compound  symmetry  case  method  result
V2CSb  P63/mmc  -  PET-OMat-S (machine-learned potential)  lowest q = 0 optical phonon frequency ν_opt (minus sign if imaginary) 74.67 cm-1
Al2CNSc4  P-3m1  in the Sc4Ga2CN lattice  hybrid DFT (HSE06)  density of states within about 0.2 eV of the Fermi energy 0.348 states/eV per atom
AlGa2PTe3  Cm  -  PET-OMat-S (machine-learned potential)  mean atomic volume 29 Å3/atom
As5In6N  P31m  under biaxial strain of +1% in the (10-10) plane, other dimensions fixed  DFT (PBEsol)  E(ε) − E(0) 2.267 meV per atom; half-trace of the in-plane stress tensor (compression negative) 1.410 GPa
Ba2In3Mg  Cm  biaxial ε∥ = -1.5%, (001) plane  DFT (PBEsol)  density of states within about 0.2 eV of the Fermi energy 0.570 states/eV per atom; E(ε) − E(0) 3.127 meV per atom; half-trace of the in-plane stress tensor (compression negative) -1.119 GPa
Cl6CsPbTl  P312  -  MACE-MPA-0 (machine-learned potential)  mean atomic volume 41 Å3/atom
Ge2Ta2TiZr  I4mm  -  r2SCAN-L  mean atomic volume 18 Å3/atom
PbGe4C  P3m1  on the lattice of SnGe4C  hybrid DFT (HSE06)  lowest q = 0 optical phonon frequency ν_opt (minus sign if imaginary) 34.19 cm-1